Ba2SrO3 [Immm] by DFT (r2SCAN) -> magnetic moment 0.00 μB/atom
gallium aluminum phosphide (Ga3AlP4) [No. 215] by DFT (r2SCAN) -> magnetic moment 0.00 μB/atom
titanium oxide (Ti5O) [No. 71] by DFT (r2SCAN) -> magnetic moment 0.00 μB/atom
CaPd6CdC [P4mm] by DFT (r2SCAN) -> magnetic moment 0.00 μB/atom
silver gold tin phosphide (Ag2AuSn5P6) [No. 8] by DFT (r2SCAN) -> magnetic moment 0.00 μB/atom
PbTiO3 [P63mc] by r2SCANh -> magnetic moment 0.00 μB/atom
low-temperature 2H-barium manganite by r2SCAN+U -> magnetic moment 0.00 μB/atom
cadmium nickel platinum oxide (CdNiPt2O6) [No. 65] by r2SCAN+U -> magnetic moment 0.00 μB/atom
lithium titanium nitride (LiTi2N3) [No. 15] by DFT (r2SCAN) -> magnetic moment 0.00 μB/atom
scandium zinc boride (Sc2ZnB6) [No. 166] by DFT (r2SCAN) -> magnetic moment 0.00 μB/atom
barium indium germanide (Ba3In2Ge4) [No. 157] by DFT (r2SCAN) -> magnetic moment 0.00 μB/atom
NbSI3 [No. 5] by r2SCAN+rVV10 -> magnetic moment 0.00 μB/atom
L10 FeNi [P4/mmm] by DFT (r2SCAN) -> magnetic moment 1.77 μB/atom; vs lab value: Fe0.5Ni0.5 (alloy, Fm-3m): saturation moment per atom 1.56 μB (single crystal, 300 K, disordered, volume magnetization)
cesium rubidium tin phosphide (Cs2Rb3SnP3) [No. 14] by r2SCAN+rVV10 -> magnetic moment 0.00 μB/atom
Ti2PoO6 [No. 5] by hybrid DFT (HSE06) -> magnetic moment 0.00 μB/atom
intermetallic FeCo4Ni [No. 123] by DFT (r2SCAN) -> magnetic moment 1.84 μB/atom
lithium indium oxide [No. 33] by DFT (r2SCAN) -> magnetic moment 0.00 μB/atom
gallium monoiodide [No. 225] by r2SCAN+D4 -> magnetic moment 0.00 μB/atom
AgGaGe2P4 [No. 121] by DFT (r2SCAN) -> magnetic moment 0.00 μB/atom
mercury zinc bromide (Hg4ZnBr10) [No. 166] by r2SCAN+rVV10 -> magnetic moment 0.00 μB/atom
barium palladium oxide (Ba3PdO4) [No. 63] by r2SCAN+rVV10 -> magnetic moment 0.00 μB/atom
calcium tantalum oxide (CaTa2O4) [No. 57] by hybrid DFT (HSE06) -> magnetic moment 0.00 μB/atom
lanthanum(III) molybdate [No. 15] by hybrid DFT (HSE06) -> magnetic moment 0.00 μB/atom
C15 ZrFe2 by DFT (r2SCAN) -> magnetic moment 1.19 μB/atom; vs lab value: saturation moment per atom 1.07 μB (C15)